Compound	Case	Functional	Remark	Result
Hf$_{0.5}$Zr$_{0.5}$O$_{2}$, polar orthorhombic phase (Pca21)	epitaxial constraint: polar phase (001), biaxial strain +3%, orientation of lowest energy for this phase, 1 SQS, Hf$_{16}$Zr$_{16}$O$_{64}$	r2SCAN+rVV10	-	effective number of nearest neighbors of Hf 6.5; average length of bonds to Hf 2.141 Å; effective number of nearest neighbors of Zr 6.5; average length of bonds to Zr 2.155 Å; effective number of nearest neighbors of O 3.3; average length of bonds to O 2.148 Å
tetragonal (P42/nmc) HfO2 with N on 3.12% of the anion sites and F on 3.12% of the anion sites	supercell of Hf$_{32}$O$_{60}$N$_{2}$F$_{2}$, σ$_{ij}$ = 0 for all components	r2SCAN+rVV10	the tetragonal cell is distorted, and is tetragonal only on average	effective number of nearest neighbors of Hf 6.7; average length of bonds to Hf 2.137 Å; effective number of nearest neighbors of O 3.4; average length of bonds to O 2.136 Å; effective number of nearest neighbors of N 4.0; average length of bonds to N 2.129 Å
Hf-doped zinc-blende AlN (12.5% of cation sites) with 4.17% compensating cation vacancies	relaxed lattice parameters and positions (zero stress), one Al$_{40}$Hf$_{6}$N$_{48}$ SQS, no configurational averaging	r2SCAN+rVV10	-	effective number of nearest neighbors of Hf 4.0; average length of bonds to Hf 2.061 Å; effective number of nearest neighbors of Al 4.0; average length of bonds to Al 1.894 Å; effective number of nearest neighbors of N 3.7; average length of bonds to N 1.906 Å
antipolar orthorhombic (Pbca) HfO2 with Se on 6.25% of the anion sites	stress-free, Hf32O60Se4 cell	r2SCAN+rVV10	-	effective number of nearest neighbors of Hf 6.4; average length of bonds to Hf 2.147 Å; effective number of nearest neighbors of O 3.4; average length of bonds to O 2.141 Å; effective number of nearest neighbors of Se 4.2; average length of bonds to Se 2.621 Å
monoclinic (P21/c) HfO2	clamped to the polar phase's (001) plane at +2% biaxial strain, in its own lowest orientation	r2SCAN+rVV10	-	effective number of nearest neighbors of Hf 6.7; average length of bonds to Hf 2.124 Å; effective number of nearest neighbors of O 3.4; average length of bonds to O 2.126 Å
N-doped monoclinic HfO$_{2}$ (P21/c) with N on 3.12% of anion sites and charge-compensating vacancies on 1.56% of O sites	Hf$_{32}$O$_{61}$N$_{2}$ supercell in its lowest-energy orientation, clamped to the +2% biaxially strained (001) plane of the polar phase	r2SCAN+rVV10	-	effective number of nearest neighbors of Hf 6.6; average length of bonds to Hf 2.124 Å; effective number of nearest neighbors of N 3.8; average length of bonds to N 2.126 Å; effective number of nearest neighbors of O 3.4; average length of bonds to O 2.126 Å
monoclinic P21/c HfO$_{2}$ with uncompensated V_O on 1.56% of the O sites	Hf$_{32}$O$_{63}$ supercell in its lowest-energy orientation, clamped to the +2% biaxially strained (001) plane of the polar phase	r2SCAN+rVV10	-	effective number of nearest neighbors of Hf 6.6; average length of bonds to Hf 2.122 Å; effective number of nearest neighbors of O 3.4; average length of bonds to O 2.124 Å
(110)-oriented TiO$_{2}$/HfO$_{2}$ superlattice in the rutile structure	alternating 2 and 1 cation layers, stress-free, space group P$\bar{1}$	r2SCAN+rVV10	not checked against measurements; the rutile cell can't hold a distortion that may lower it	effective number of neighbours coordinating hafnium 6; greatest distance of any Hf atom from its ideal site 0.00 Å; greatest distance of any O atom from its ideal site 0.10 Å